DFT results

According to LAK on r2SCAN geometries, an In atom (bonded to 6 O; to 5 O without the defect; 2.63 Å from the defect) at interstitial H (charge +1; as a hydroxyl; nearest metals In at 2.6 Å, In at 2.7 Å, Ga at 3.0 Å, Ga at 3.1 Å and Zn at 3.1 Å) in a-InGaZnO4 at a low density of 5.24 g/cm³ (remark: such values missed their lab check, which had only other elements; a learned potential made the glass) has a QCC C_Q for In-115 of -163 MHz.
According to r²SCAN, an In atom (with a share of the trapped electrons; neighbours O at 2.15, 2.18, 2.21, 2.22 and 2.25 Å; nearest metal In at 2.89 Å; 2.55 Å from the defect) at interstitial H (charge -1; as a hydroxyl; nearest metals Zn at 2.3 Å, Zn at 2.5 Å, In at 2.5 Å, In at 2.8 Å and Ga at 3.0 Å) in In-Ga-Zn oxide (amorphous, 3:1:1 metal atomic ratio) (remark: such values missed their lab check, which had only other elements; a learned potential made the glass; metals trap two of the electrons, and in HSE06 such forms are almost never as stable as charge +1; includes a lasting rearrangement of the glass) has a QCC C_Q for In-115 of 132 MHz and an EFG tensor asymmetry of 0.76.
At the r2SCAN with semicore states level, an In atom (bonded to 5 O at 2.04 to 2.35 Å) in amorphous indium-gallium oxide (3:1 In:Ga) (pristine structure from quench run 3) (remark: such values missed their lab check, which had only other elements; a learned potential made the glass; the sign means little, as η is near 1) shows a QCC C_Q for In-115 of 279 MHz.
At the r2SCAN with semicore states level, an In atom (bonded to 5 O at 2.06 to 2.24 Å) in In-Ga-Zn oxide (amorphous, 2:1:1 metal atomic ratio) (pristine structure from quench run 7) (remark: such values missed their lab check, which had only other elements; a learned potential made the glass) shows a QCC C_Q for In-115 of 160 MHz.